Calculated properties

1. monoclinic hafnia, pair made of carbon on the oxygen site and scandium on the hafnium site, in its lowest form at each charge: DD-r²SCAN (remark: the spin is unsure; the supercell may bias an open shell's anisotropy; not checked against measurements) lowest principal value of the elastic dipole (positive if it expands the crystal) (charge +1, Fermi level at the valence band top) -4.1 eV, middle principal value of the elastic dipole (positive if it expands the crystal) (charge +1, Fermi level at the valence band top) -1.1 eV, highest principal value of the elastic dipole (positive if it expands the crystal) (charge +1, Fermi level at the valence band top) 2.5 eV
2. cubic boron arsenide, cobalt interstitial, in the lowest form on its migration path: r2SCAN meta-GGA (remark: not checked against measurements) lowest principal value of the elastic dipole (positive if it expands the crystal) (charge 0) 6.2 eV, middle principal value of the elastic dipole (positive if it expands the crystal) (charge 0) 7.4 eV, highest principal value of the elastic dipole (positive if it expands the crystal) (charge 0) 7.4 eV
3. HfZrO4 [Pc], Mg on Hf's site next to W on Hf's site, an ordered alloy, in its lowest form at each charge: DD-r²SCAN (remark: the supercell may bias an open shell's anisotropy; not checked against measurements) lowest principal value of the elastic dipole (positive if it expands the crystal) (charge -1, Fermi level at the valence band top) -6.8 eV, middle principal value of the elastic dipole (positive if it expands the crystal) (charge -1, Fermi level at the valence band top) -4.2 eV, highest principal value of the elastic dipole (positive if it expands the crystal) (charge -1, Fermi level at the valence band top) -1.2 eV
4. β-gallium(III) oxide, pair made of chlorine on the oxygen site and zinc on the gallium site, in its lowest form at each charge: HSE06 hybrid DFT (remark: not checked against measurements) lowest principal value of the elastic dipole (positive if it expands the crystal) (charge 0) 10.4 eV, middle principal value of the elastic dipole (positive if it expands the crystal) (charge 0) 13.5 eV, highest principal value of the elastic dipole (positive if it expands the crystal) (charge 0) 14.6 eV
5. rutile tin dioxide, mercury on the tin site, in its lowest form at each charge: DD-r²SCAN (remark: the supercell may bias an open shell's anisotropy; not checked against measurements) lowest principal value of the elastic dipole (positive if it expands the crystal) (charge 0) 4.6 eV, middle principal value of the elastic dipole (positive if it expands the crystal) (charge 0) 6.0 eV, highest principal value of the elastic dipole (positive if it expands the crystal) (charge 0) 8.9 eV
6. B1 magnesium oxide, pair made of scandium on the magnesium site and scandium on the magnesium site, in its lowest form at each charge: HSE06 hybrid DFT (remark: the pair may not be bound; not checked against measurements) lowest principal value of the elastic dipole (positive if it expands the crystal) (charge +2, Fermi level at the valence band top) 10.7 eV, middle principal value of the elastic dipole (positive if it expands the crystal) (charge +2, Fermi level at the valence band top) 10.8 eV, highest principal value of the elastic dipole (positive if it expands the crystal) (charge +2, Fermi level at the valence band top) 11.3 eV
7. cubic scandia [No. 206], pair made of nitrogen on the oxygen site and the hydrogen interstitial, in its lowest form at each charge: HSE06 hybrid DFT (remark: the pair may not be bound; the supercell may bias an open shell's anisotropy; not checked against measurements) lowest principal value of the elastic dipole (positive if it expands the crystal) (charge +3, Fermi level at the valence band top) 5.7 eV, middle principal value of the elastic dipole (positive if it expands the crystal) (charge +3, Fermi level at the valence band top) 11.2 eV, highest principal value of the elastic dipole (positive if it expands the crystal) (charge +3, Fermi level at the valence band top) 17.2 eV
8. wurtzite zinc oxide, pair made of nitrogen on the oxygen site and tin on the zinc site, in its lowest form at each charge: r2SCAN meta-GGA (remark: not checked against measurements) lowest principal value of the elastic dipole (positive if it expands the crystal) (charge +1, Fermi level at the valence band top) 8.3 eV, middle principal value of the elastic dipole (positive if it expands the crystal) (charge +1, Fermi level at the valence band top) 9.6 eV, highest principal value of the elastic dipole (positive if it expands the crystal) (charge +1, Fermi level at the valence band top) 9.9 eV
9. 4H-silicon carbide, pair made of chlorine on the carbon site and gallium on the silicon site, in its lowest form at each charge: HSE06 hybrid DFT (remark: not checked against measurements) lowest principal value of the elastic dipole (positive if it expands the crystal) (charge +2, Fermi level at the valence band top) 13.6 eV, middle principal value of the elastic dipole (positive if it expands the crystal) (charge +2, Fermi level at the valence band top) 21.0 eV, highest principal value of the elastic dipole (positive if it expands the crystal) (charge +2, Fermi level at the valence band top) 24.0 eV
10. c-boron nitride, pair made of sulfur on the nitrogen site and silicon on the boron site, in its lowest form at each charge: r2SCAN meta-GGA (remark: the pair may not be bound; not checked against measurements) lowest principal value of the elastic dipole (positive if it expands the crystal) (charge +1, Fermi level at the valence band top) 36.2 eV, middle principal value of the elastic dipole (positive if it expands the crystal) (charge +1, Fermi level at the valence band top) 44.6 eV, highest principal value of the elastic dipole (positive if it expands the crystal) (charge +1, Fermi level at the valence band top) 44.6 eV
11. CuAu-I ordered InGaAs2 [P-4m2], Te on As's site next to a vacancy of Ga, an ordered alloy, in its lowest form at each charge: DD-r²SCAN (remark: not checked against measurements) lowest principal value of the elastic dipole (positive if it expands the crystal) (charge -2, Fermi level at the valence band top) -2.5 eV, middle principal value of the elastic dipole (positive if it expands the crystal) (charge -2, Fermi level at the valence band top) -2.2 eV, highest principal value of the elastic dipole (positive if it expands the crystal) (charge -2, Fermi level at the valence band top) 0.9 eV
12. wurtzite gallium nitride [No. 186], pair made of arsenic on the nitrogen site and lithium on the gallium site, in its lowest form at each charge: DD-r²SCAN (remark: not checked against measurements) lowest principal value of the elastic dipole (positive if it expands the crystal) (charge 0) -3.5 eV, middle principal value of the elastic dipole (positive if it expands the crystal) (charge 0) 18.4 eV, highest principal value of the elastic dipole (positive if it expands the crystal) (charge 0) 22.3 eV
13. monoclinic zirconium dioxide, pair made of gallium on the zirconium site and germanium on the zirconium site, in its lowest form at each charge: DD-r²SCAN (remark: not checked against measurements) lowest principal value of the elastic dipole (positive if it expands the crystal) (charge -3, Fermi level at the valence band top) 0.1 eV, middle principal value of the elastic dipole (positive if it expands the crystal) (charge -3, Fermi level at the valence band top) 10.3 eV, highest principal value of the elastic dipole (positive if it expands the crystal) (charge -3, Fermi level at the valence band top) 18.9 eV
14. alpha-quartz SiO2 [P3221], Al on Si's site next to interstitial H, in its lowest form at each charge: DD-r²SCAN (remark: not checked against measurements) lowest principal value of the elastic dipole (positive if it expands the crystal) (charge 0) 0.9 eV, middle principal value of the elastic dipole (positive if it expands the crystal) (charge 0) 2.1 eV, highest principal value of the elastic dipole (positive if it expands the crystal) (charge 0) 4.3 eV
15. corundum (aluminum oxide), pair made of zirconium on the aluminum site and the hydrogen interstitial, in its lowest form at each charge: HSE06 hybrid DFT (remark: the pair may not be bound; not checked against measurements) lowest principal value of the elastic dipole (positive if it expands the crystal) (charge +2, Fermi level at the valence band top) 14.0 eV, middle principal value of the elastic dipole (positive if it expands the crystal) (charge +2, Fermi level at the valence band top) 21.7 eV, highest principal value of the elastic dipole (positive if it expands the crystal) (charge +2, Fermi level at the valence band top) 43.0 eV
16. diamond cubic Si [Fd-3m], Sb on Si's site next to interstitial Si, in its lowest form at each charge: r2SCAN meta-GGA lowest principal value of the elastic dipole (positive if it expands the crystal) (charge 0) 6.2 eV, middle principal value of the elastic dipole (positive if it expands the crystal) (charge 0) 8.8 eV, highest principal value of the elastic dipole (positive if it expands the crystal) (charge 0) 29.3 eV
17. ZB gallium arsenide, pair made of a gallium antisite on the arsenic site and oxygen on the arsenic site, in its lowest form at each charge: r2SCAN meta-GGA lowest principal value of the elastic dipole (positive if it expands the crystal) (charge 0) -11.1 eV, middle principal value of the elastic dipole (positive if it expands the crystal) (charge 0) -7.8 eV, highest principal value of the elastic dipole (positive if it expands the crystal) (charge 0) 5.1 eV
18. zinc-blende SiGe [F-43m], Nb on Si's site, an ordered alloy, in its lowest form at each charge: DD-r²SCAN (remark: not checked against measurements) lowest principal value of the elastic dipole (positive if it expands the crystal) (charge +1, Fermi level at the valence band top) -9.1 eV, middle principal value of the elastic dipole (positive if it expands the crystal) (charge +1, Fermi level at the valence band top) 6.5 eV, highest principal value of the elastic dipole (positive if it expands the crystal) (charge +1, Fermi level at the valence band top) 6.5 eV
19. Ta [Im-3m], vanadium (V, which isn't a vacancy) on Ta's site next to a vacancy of Ta, in the lowest form on its migration path: r2SCAN meta-GGA (remark: a rival form or path lies close; the same calculation in PBEsol missed its lab check) lowest principal value of the elastic dipole (positive if it expands the crystal) -15.1 eV, middle principal value of the elastic dipole (positive if it expands the crystal) -15.1 eV, highest principal value of the elastic dipole (positive if it expands the crystal) -14.6 eV
20. cubic gallium phosphide, pair made of nitrogen on the phosphorus site and silicon on the gallium site, in its lowest form at each charge: r2SCAN meta-GGA (remark: not checked against measurements) lowest principal value of the elastic dipole (positive if it expands the crystal) (charge -1, Fermi level at the valence band top) -19.4 eV, middle principal value of the elastic dipole (positive if it expands the crystal) (charge -1, Fermi level at the valence band top) -14.2 eV, highest principal value of the elastic dipole (positive if it expands the crystal) (charge -1, Fermi level at the valence band top) 2.5 eV
21. rutile germania [No. 136], iridium on the germanium site, in its lowest form at each charge: HSE06 hybrid DFT (remark: the supercell may bias an open shell's anisotropy; not checked against measurements) lowest principal value of the elastic dipole (positive if it expands the crystal) (charge 0) 4.8 eV, middle principal value of the elastic dipole (positive if it expands the crystal) (charge 0) 6.0 eV, highest principal value of the elastic dipole (positive if it expands the crystal) (charge 0) 13.8 eV
22. Nb [Im-3m], Cr on Nb's site next to a vacancy of Nb, in the lowest form on its migration path: DFT (PBEsol) (remark: this method missed its lab check) lowest principal value of the elastic dipole (positive if it expands the crystal) -16.6 eV, middle principal value of the elastic dipole (positive if it expands the crystal) -16.6 eV, highest principal value of the elastic dipole (positive if it expands the crystal) -15.5 eV
23. c-indium(III) oxide, pair made of gallium on the indium site and the indium vacancy, in its lowest form at each charge: HSE06 hybrid DFT (remark: the supercell may bias an open shell's anisotropy; not checked against measurements) lowest principal value of the elastic dipole (positive if it expands the crystal) (charge 0) -9.6 eV, middle principal value of the elastic dipole (positive if it expands the crystal) (charge 0) -5.5 eV, highest principal value of the elastic dipole (positive if it expands the crystal) (charge 0) -2.3 eV
24. rhombohedral LAO [No. 167], pair made of strontium on the lanthanum site and the hydrogen interstitial, in its lowest form at each charge: HSE06 hybrid DFT (remark: rough, as the host's stress is far from linear; the pair may not be bound; not checked against measurements) lowest principal value of the elastic dipole (positive if it expands the crystal) (charge -2, Fermi level at the valence band top) -3.0 eV, middle principal value of the elastic dipole (positive if it expands the crystal) (charge -2, Fermi level at the valence band top) 13.5 eV, highest principal value of the elastic dipole (positive if it expands the crystal) (charge -2, Fermi level at the valence band top) 16.6 eV
25. Si2N2O [Cmc21], interstitial Hf, in the lowest form on its migration path: DFT (PBEsol) (remark: the supercell may bias an open shell's anisotropy; not checked against measurements) lowest principal value of the elastic dipole (positive if it expands the crystal) (charge +2, Fermi level at the valence band top) -8.4 eV, middle principal value of the elastic dipole (positive if it expands the crystal) (charge +2, Fermi level at the valence band top) -0.4 eV, highest principal value of the elastic dipole (positive if it expands the crystal) (charge +2, Fermi level at the valence band top) 6.6 eV
26. hafnium silicate [No. 141], pair made of nitrogen on the oxygen site and the oxygen vacancy, in its lowest form at each charge: HSE06 hybrid DFT (remark: the supercell may bias an open shell's anisotropy; not checked against measurements) lowest principal value of the elastic dipole (positive if it expands the crystal) (charge +2, Fermi level at the valence band top) -4.2 eV, middle principal value of the elastic dipole (positive if it expands the crystal) (charge +2, Fermi level at the valence band top) 4.7 eV, highest principal value of the elastic dipole (positive if it expands the crystal) (charge +2, Fermi level at the valence band top) 18.9 eV
27. wurtzite BeO [P63mc], vacancy of Be next to a vacancy of Be, in its lowest form at each charge: r2SCAN meta-GGA (remark: the spin is unsure; not checked against measurements) lowest principal value of the elastic dipole (positive if it expands the crystal) (charge -1, Fermi level at the valence band top) 1.4 eV, middle principal value of the elastic dipole (positive if it expands the crystal) (charge -1, Fermi level at the valence band top) 6.4 eV, highest principal value of the elastic dipole (positive if it expands the crystal) (charge -1, Fermi level at the valence band top) 7.8 eV
28. α-germanium, pair made of a substitutional arsenic impurity and a substitutional indium impurity, in its lowest form at each charge: r2SCAN meta-GGA lowest principal value of the elastic dipole (positive if it expands the crystal) (charge 0) 5.0 eV, middle principal value of the elastic dipole (positive if it expands the crystal) (charge 0) 5.6 eV, highest principal value of the elastic dipole (positive if it expands the crystal) (charge 0) 5.6 eV
29. Ag [Fm-3m], Ga on Ag's site next to a vacancy of Ag, in the lowest form on its migration path: DFT (PBEsol) (remark: this method missed its lab check) lowest principal value of the elastic dipole (positive if it expands the crystal) -5.5 eV, middle principal value of the elastic dipole (positive if it expands the crystal) -5.2 eV, highest principal value of the elastic dipole (positive if it expands the crystal) -4.6 eV
30. zircon (ZrSiO4), pair made of fluorine on the oxygen site and lanthanum on the zirconium site, in its lowest form at each charge: HSE06 hybrid DFT (remark: the supercell may bias an open shell's anisotropy; not checked against measurements) lowest principal value of the elastic dipole (positive if it expands the crystal) (charge +1, Fermi level at the valence band top) 20.5 eV, middle principal value of the elastic dipole (positive if it expands the crystal) (charge +1, Fermi level at the valence band top) 26.1 eV, highest principal value of the elastic dipole (positive if it expands the crystal) (charge +1, Fermi level at the valence band top) 32.8 eV
31. zinc-blende indium phosphide [No. 216], pair made of nitrogen on the phosphorus site and a phosphorus antisite on the indium site, in its lowest form at each charge: HSE06 hybrid DFT (remark: the pair may not be bound) lowest principal value of the elastic dipole (positive if it expands the crystal) (charge +2, Fermi level at the valence band top) -15.6 eV, middle principal value of the elastic dipole (positive if it expands the crystal) (charge +2, Fermi level at the valence band top) -14.3 eV, highest principal value of the elastic dipole (positive if it expands the crystal) (charge +2, Fermi level at the valence band top) -6.4 eV
32. β-Si3N4 [P63/m], Hf on Si's site next to Si on N's site, in its lowest form at each charge: r2SCAN meta-GGA (remark: the supercell may bias an open shell's anisotropy; not checked against measurements) lowest principal value of the elastic dipole (positive if it expands the crystal) (charge 0) 14.9 eV, middle principal value of the elastic dipole (positive if it expands the crystal) (charge 0) 18.1 eV, highest principal value of the elastic dipole (positive if it expands the crystal) (charge 0) 35.2 eV